Simulation summary

| formula | space group | case | functional | remark | result |
|---|---|---|---|---|---|
| BaYLiTe3 | P21/m | on the lattice of BaYLiSe3 | TASK | - | calculated smallest direct gap 1.294 eV |
| Ba6MgHg | I4/mmm, no. 139 | - | PBEsol | - | volume 47.6 Å³ per atom |
| Co3Zn2 | P4/mmm, no. 123 | - | MACE-MPA-0 (machine-learned potential) | - | elastic constant C44 104.2 GPa; Poisson's ratio (Hill average) 0.326; longitudinal speed of sound in a polycrystal 5.181 km/s; transverse speed of sound in a polycrystal 2.635 km/s; elastic Debye temperature 384.2 K |
| C14H12N2O4 | P-1, no. 2 | pressurized to 3 GPa | r2SCAN+D3(BJ) | doubtful | mean electron mass 3.97 electron masses |
| IrSeBr | Pmmn, no. 59 | - | LDA | - | volume 22.4 Å³ per atom |
| SmS2 | P4/nmm, no. 129 | - | PET-OMat-S (machine-learned potential) | doubtful: it includes the strain energy of another functional's geometry | energy of formation -1.66 eV per atom |
| BeHg3S4 | P-43m, no. 215 | -1.2% (001) biaxial strain | PBEsol+D3(BJ) | - | calculated band gap 0.33 eV |
| FeCoMnNi | P2/m, no. 10 | - | PBEsol | not the ground state | energy of formation 0.06 eV per atom |
| Mg3Mn3Se2Te4 | P3m1, no. 156 | - | PBEsol | - | largest spin moment on one atom 4.164 μB |
| CuV3O8 | C2/m, no. 12 | -1% (010) biaxial strain | r2SCAN | - | largest spin moment on one atom 0.836 μB; mean in-plane stress, positive in tension -0.410 GPa |
| Mn5CoNi | R3m, no. 160 | -1% (0001) biaxial strain | LDA | - | density of states within about 0.2 eV of the Fermi level 1.420 states/eV per atom |
| Mg6Te5Se | C2/m, no. 12 | +2.4% [001]/[010] shear strain | r2SCAN-L | - | hole mass (harmonic mean over directions) 0.387 m_e |
| CdSiP2 | I-42d, no. 122 | - | PBEsol | - | volume 20.8 Å³ per atom |
| SmCo3B2 | P6/mmm, no. 191 | -1.2% uniaxial strain parallel to [0001] | PBEsol | - | density of states within about 0.2 eV of the Fermi level 1.948 states/eV per atom; spin polarisation near the Fermi level 72.04 %; largest spin moment on one atom 5.287 μB; energy relative to the unstrained cell 0.629 meV/atom; uniaxial stress, positive in tension -1.152 GPa |
| PtAu4Cu3 | Pmmm | - | HSE06 | - | density of states within about 0.2 eV of the Fermi level 0.214 states/eV per atom |
| YOCl | Pmmn, no. 59 | - | r2SCAN+D3(BJ) | - | hole mass (harmonic mean over directions) 1.785 m_e |
| Ti2S3Te | P3m1 | - | LDA | - | volume 19.3 Å³ per atom |
| TaTi3 | I4/mmm, no. 139 | - | PBEsol | - | density of states within about 0.2 eV of the Fermi level 1.553 states/eV per atom; mean Fermi velocity 3.043 10⁵ m/s; shear modulus (Hill average) 24.38 GPa; Young's modulus (Hill average) 69.02 GPa; elastic constant C11 137.9 GPa; elastic constant C12 134.0 GPa |
| TlPbBr3 | Pnma, no. 62 | - | PBEsol | - | energy of formation -0.99 eV per atom |
| SrAgSn | P-6m2, no. 187 | - | HSE06 | - | energy of formation -0.55 eV per atom |
| GaAl4BP6 | P3m1, no. 156 | - | GFN1-xTB (tight binding) | - | lowest optical phonon at the zone centre (negative if imaginary) 53.12 cm⁻¹ |
| Nb2PdTe4 | C2/m, no. 12 | - | SOGGA | - | energy of formation -0.47 eV per atom |
| KMgBiI6 | P312, no. 149 | +1.5% (0001) biaxial strain | PBEsol | - | calculated band gap 2.73 eV |
| SrPtH4 | Immm | - | PBEsol | - | lowest optical phonon at the zone centre (negative if imaginary) 96.32 cm⁻¹ |